Computed values

r2SCAN meta-GGA gives Zr6Sn16TaMoO48 (P-31m, trigonal) a shear modulus G of 102 GPa and a Young's modulus (Y) of 261 GPa.
r2SCAN meta-GGA predicts that NaCo2As2 (I4/mmm) has a shear modulus G of 24 GPa and a Young's modulus (Y) of 64 GPa.
r2SCAN+rVV10 predicts that CaSnAs (P4/nmm, tetragonal) has a shear modulus G of 28 GPa and a Young's modulus (Y) of 71 GPa.
r2SCAN meta-GGA predicts that Ca2AuAs2 (P-6m2, hexagonal) has a shear modulus G of 14 GPa and a Young's modulus (Y) of 40 GPa.
r2SCAN meta-GGA gives CuZnSc2GaO6 (P2/m, monoclinic) a shear modulus G of 53 GPa and a Young's modulus (Y) of 144 GPa.
r2SCAN meta-GGA predicts that Mg5TeSe4 (I4/mmm, tetragonal) has a shear modulus G of 43 GPa and a Young's modulus (Y) of 104 GPa.
r2SCAN+rVV10 gives RbAlSe2 (C2/c, monoclinic) a shear modulus G of 9 GPa and a Young's modulus (Y) of 24 GPa.
r2SCAN meta-GGA gives Be4HgPo4Te (I-4, tetragonal) a shear modulus G of 29 GPa and a Young's modulus (Y) of 72 GPa.